DFT results

Pd4GaAl4 intermetallic in R-3m; PBEsol; magnetic moment: 0.00 Bohr magnetons per atom
Ti8Mn2Fe3Ir3Pb2 in I4/mmm; r²SCAN; magnetic moment: 0.42 Bohr magnetons per atom
NiIrAsSe3 in Pc; r²SCAN; magnetic moment: 0.00 Bohr magnetons per atom
Pd2Cd2Al intermetallic in I4/mmm; r²SCAN; magnetic moment: 0.00 Bohr magnetons per atom
wurtz-stannite Li2CdSnS4; r²SCAN; magnetic moment: 0.00 Bohr magnetons per atom
TlIn7Te8Se4 in P1; r²SCAN; magnetic moment: 0.00 Bohr magnetons per atom
copper iron sulfide (Cu2Fe3S10) in P1; r²SCAN (remark: the magnetic order is undecided); magnetic moment: 0.07 Bohr magnetons per atom
silver zinc oxide (Ag2ZnO2) in P41212; HSE06; magnetic moment: 0.00 Bohr magnetons per atom
sodium magnesium arsenide (NaMgAs) in P4/nmm; r²SCAN; magnetic moment: 0.00 Bohr magnetons per atom
La2PdGe in P21/m; r²SCAN; magnetic moment: 0.00 Bohr magnetons per atom
sodium tin nitride (NaSnN) in R3m; HSE06+D3; magnetic moment: 0.00 Bohr magnetons per atom
niobium vanadium sulfide (Nb2VS4) in P21/m; r²SCAN; magnetic moment: 0.00 Bohr magnetons per atom
yttrium hafnium nitride (YHf2N3) in P-3m1; r²SCAN; magnetic moment: 0.00 Bohr magnetons per atom
Zr3AuGa intermetallic in Pmn21; r²SCAN (remark: the magnetic order is undecided); magnetic moment: 0.00 Bohr magnetons per atom
Cu18O17(O2) in P1; r2SCAN+U+rVV10; magnetic moment: 0.00 Bohr magnetons per atom
Ta16W16O87Te in R3m; r2SCAN+rVV10; magnetic moment: 0.00 Bohr magnetons per atom
PbZnTeO6 in P321; r²SCAN; magnetic moment: 0.00 Bohr magnetons per atom
palladium tungsten molybdenum sulfide (PdW4Mo3S14) in R3; r2SCAN+rVV10; magnetic moment: 0.00 Bohr magnetons per atom
MnNi8Zn3N3 in Pmmm; r²SCAN; magnetic moment: 0.00 Bohr magnetons per atom
yttrium magnesium telluride (Y2MgTe4) in Pnma; r2SCAN+rVV10; magnetic moment: 0.00 Bohr magnetons per atom
scandium oxide (Sc5O6) in C2/m; r²SCAN; magnetic moment: 0.00 Bohr magnetons per atom
KW7Si6N18 in C2/m; r²SCAN (remark: the magnetic order is undecided); magnetic moment: 0.03 Bohr magnetons per atom
manganese tantalum sulfide (MnTa3S6) in P63/mcm; r2SCAN+rVV10; magnetic moment: 0.44 Bohr magnetons per atom
Zr2Fe3Pd intermetallic in R-3m; r²SCAN; magnetic moment: 0.00 Bohr magnetons per atom